DFT results

With r2SCAN+rVV10, we obtain for a (0001) slab of titanium disulfide (P6_3/mmc) (terminated by S over Ti) an E_surf of 0.12 J m-2.